Simulation summary

compound	symmetry	system	method	remark	result	expt.
GeSi2N4	Pm	neutral Vac_Si (site 1 of 4), supercell size: 28 atoms	DFT-r2SCAN	-	net spin moment of the cell 4 μB; largest spin moment on one atom 0.695 μB	-
ferroelectric orthorhombic hafnium(IV) oxide (100) surface	-	5.2 Å thick film	DFT-r2SCAN	doubtful: a label or description may not fit the structure that was computed	electron affinity 3.17 eV	HfO2 (phase not stated): electron affinity 2.5 eV
Na2S3 (disodium trisulfide)	Cmc21	-	r²SCAN+rVV10	-	formation energy -0.88 eV per atom	Na2S3 (phase not stated): formation enthalpy -103.4 kcal/mol (298 K)
LaB4C2	Amm2	Cl substituting for C, 1 in 8	DFT-r2SCAN	-	density of states within about 0.4 eV of the Fermi level 0.111 states/eV per atom	-
Ba2SrTi3O9	Pm	-	WC	doubtful: it includes the strain energy of another functional's geometry	formation energy -3.20 eV per atom	-
rutile zinc(II) fluoride (001) surface	-	7.9 Å thick film	DFT-PBE	-	ionization potential 7.67 eV	-
tetragonal strontium disilicide (100) surface	-	8.8 Å thick film	rev-vdW-DF2	doubtful	density of states within about 0.2 eV of the Fermi level 0.457 states/eV per atom	-
BaCaPb2Ti4O12	Amm2	-	SevenNet-0 (machine-learned potential)	-	transverse speed of sound in a polycrystal 2.618 km/s; elastic Debye temperature 359.0 K	-